{"formula": "Sc3MoB7", "sg": "Cmcm, no. 63", "xc": "r²SCAN", "DOS at the Fermi level [per eV per atom]": 0.14}
{"formula": "VMnNi4", "sg": "C2/m, no. 12", "xc": "r²SCAN", "DOS at the Fermi level [per eV per atom]": 0.81}
{"formula": "LaFe5P3", "sg": "Cmcm, no. 63", "xc": "r²SCAN", "DOS at the Fermi level [per eV per atom]": 0.51}
{"formula": "CaYRh2", "sg": "P4/mmm, no. 123", "xc": "r²SCAN", "DOS at the Fermi level [per eV per atom]": 0.35}
{"formula": "Sc3Hf2Zr", "sg": "P21/m", "xc": "r²SCAN", "DOS at the Fermi level [per eV per atom]": 1.34}
{"formula": "Y4ScTe5", "sg": "I4/m, no. 87", "xc": "r²SCAN+rVV10", "DOS at the Fermi level [per eV per atom]": 0.61}
{"formula": "ZrTaNi2", "sg": "Amm2, no. 38", "xc": "r²SCAN", "DOS at the Fermi level [per eV per atom]": 0.82}
{"formula": "YAg6Ge2", "sg": "P4/mmm", "xc": "r²SCAN", "DOS at the Fermi level [per eV per atom]": 0.31}
{"formula": "YCu3", "sg": "Pmmn, no. 59", "xc": "r²SCAN", "DOS at the Fermi level [per eV per atom]": 0.61}
{"formula": "Sc2ZrPdO", "sg": "P4/mmm", "xc": "r²SCAN", "DOS at the Fermi level [per eV per atom]": 0.85}
{"formula": "La12Co6Zn", "sg": "Im-3, no. 204", "xc": "r²SCAN", "DOS at the Fermi level [per eV per atom]": 0.85}
{"formula": "cubic Laves phase UAl2", "xc": "r²SCAN", "DOS at the Fermi level [per eV per atom]": 0.87}
{"formula": "LaAu3Zn4", "sg": "P4/mmm, no. 123", "xc": "r²SCAN", "DOS at the Fermi level [per eV per atom]": 0.45}
{"formula": "MgInGaSn", "sg": "F-43m, no. 216", "xc": "r²SCAN", "DOS at the Fermi level [per eV per atom]": 0.28}
{"formula": "HfCu3Zn", "sg": "P21/m, no. 11", "xc": "r²SCAN", "DOS at the Fermi level [per eV per atom]": 0.42}
{"formula": "A15 Zr3Sn", "sg": "Pm-3n, no. 223", "xc": "r²SCAN", "DOS at the Fermi level [per eV per atom]": 1.00}
{"formula": "La2Au4GaSi3", "sg": "P-4m2, no. 115", "xc": "r²SCAN", "DOS at the Fermi level [per eV per atom]": 0.36}
{"formula": "Y2RuZn", "sg": "Fm-3m, no. 225", "xc": "r²SCAN", "DOS at the Fermi level [per eV per atom]": 0.60}
{"formula": "La5RuPt2", "sg": "C2/m", "xc": "r²SCAN", "DOS at the Fermi level [per eV per atom]": 0.73}
{"formula": "YPt4Au8", "sg": "I4/mmm, no. 139", "xc": "r²SCAN", "DOS at the Fermi level [per eV per atom]": 0.37}
{"formula": "NiSi", "sg": "C2/m, no. 12", "xc": "r²SCAN", "DOS at the Fermi level [per eV per atom]": 0.29}
{"formula": "BaNiSi2", "sg": "R-3m, no. 166", "xc": "r²SCAN", "DOS at the Fermi level [per eV per atom]": 0.42}
{"formula": "Y4TiRh5", "sg": "P4/mmm, no. 123", "xc": "r²SCAN", "DOS at the Fermi level [per eV per atom]": 0.54}
{"formula": "Y2Ni5B4", "sg": "C2/m, no. 12", "xc": "r²SCAN", "DOS at the Fermi level [per eV per atom]": 0.45}
{"formula": "Ti2Rh3Zn2", "sg": "C2/m", "xc": "r²SCAN", "DOS at the Fermi level [per eV per atom]": 0.37}
{"formula": "TiTa5Nb6", "sg": "Immm", "xc": "r²SCAN", "DOS at the Fermi level [per eV per atom]": 1.47}
{"formula": "YPd4AuAl2", "sg": "I4/mmm, no. 139", "xc": "r²SCAN", "DOS at the Fermi level [per eV per atom]": 0.21}
{"formula": "Ru2NbAl", "sg": "Fm-3m", "xc": "r²SCAN", "DOS at the Fermi level [per eV per atom]": 0.035}
{"formula": "Eu2Re2O7", "sg": "Ima2", "xc": "r²SCAN", "DOS at the Fermi level [per eV per atom]": 0.75}
{"formula": "Sc3RhPt3", "sg": "R-3, no. 148", "xc": "r²SCAN", "DOS at the Fermi level [per eV per atom]": 0.47}
{"formula": "MgCrRh6", "sg": "P4/mmm", "xc": "r²SCAN", "DOS at the Fermi level [per eV per atom]": 1.00}
{"formula": "Ag4Zn3Al", "sg": "I4/mmm, no. 139", "xc": "r²SCAN", "DOS at the Fermi level [per eV per atom]": 0.23}